First-principles data

crystal	symmetry	system	method	remark	specific surface energy [J/m²]	experiment
Sn2 V1	Fddd	(010)-oriented surface, 4.7 Å slab	PBE	-	0.9	-
Ge2 Pd2 Sr1	I4/mmm	(100)-oriented surface, 4.4 Å slab	PET-OMAD-S (machine-learned potential)	-	0.9	-
PdNiSi2	Pmn21	(100) surface, 6.8 Å film	PBE	doubtful: it includes the strain energy of another functional's geometry	1.7	-
ordered KCl₀.₅Br₀.₅	R-3m	(11-20)-oriented surface, 4.5 Å slab	PBE+D3(BJ)	doubtful: it includes the strain energy of another functional's geometry	0.3	-
CoNiTe4	P-3m1	(10-10) surface, 6.6 Å film	MACE-MPA-0 (machine-learned potential)	-	0.4	-
N1 Ta1	P-62m	(10-10)-oriented surface, 10.5 Å slab	PBEsol	-	3.7	-
Cd1 Pb1 Te2	R-3m	(11-20)-oriented surface, 4.4 Å slab	PBEsol	-	0.2	-
C49 HfSi₂	-	(001)-oriented surface, 5.5 Å slab	PET-OMAD-S (machine-learned potential)	-	1.8	-
lautite (CuAsS)	-	(001)-oriented surface, 8.0 Å slab	r2SCAN	doubtful: it includes the strain energy of another functional's geometry	1.1	-
alpha-AlH₃	-	(11-20)-oriented surface, 4.4 Å slab	MACE-MPA-0+D3(BJ) (machine-learned potential)	-	0.9	-
ordered Hf₀.₅Zr₀.₅Se₂	R-3m	(11-20)-oriented surface, 9.9 Å slab	PBEsol	-	0.0	-
hcp Al	-	(10-10)-oriented surface, 7.4 Å slab	PBEsol	-	1.0	Al (Fm-3m): mean surface energy 1.08 J/m² (at the melting point)
MnP-type NiGe	-	(100)-oriented surface, 5.4 Å slab	SevenNet-l3i5 (machine-learned potential)	-	1.1	-
Bi1 Na1 Se2	R3m	(11-20)-oriented surface, 9.8 Å slab	PBEsol	-	0.1	-
B2 RuAl	Pm-3m	(110)-oriented surface, 8.4 Å slab	AM05	-	2.6	-
CoGe	Pm-3m	(110) surface, 6.1 Å film	MACE-MPA-0 (machine-learned potential)	-	0.6	-
ordered PbS₀.₆Te₀.₄	R-3m	(11-20)-oriented surface, 4.3 Å slab	PBEsol	-	0.3	-
Ag	Fm-3m	(001)-oriented surface, 12.2 Å slab	SCC-DFTB (tight binding)	-	1.2	Ag (Fm-3m): mean surface energy 1.14 J/m²
ordered CoGe₀.₅Si₀.₅	P2₁	(001)-oriented surface, 9.0 Å slab	PBE	doubtful: it includes the strain energy of another functional's geometry	1.8	-
B19 WIr	-	(001)-oriented surface, 4.9 Å slab	PET-MAD-S 1.6 (machine-learned potential)	-	2.7	-
Al1 As1 Ga2 Sb2	Imm2	(010)-oriented surface, 8.6 Å slab	r2SCAN	-	0.6	-
Al1 B1 N2	P3m1	(11-20)-oriented surface, 7.1 Å slab	MACE-MPA-0 (machine-learned potential)	-	0.5	-
LuBa2Cu3O6	P4/mmm	(101) surface, 10.9 Å film	PBEsol	-	0.9	-
B12 Zr1	Fm-3m	(001)-oriented surface, 7.4 Å slab	PBEsol	-	4.0	-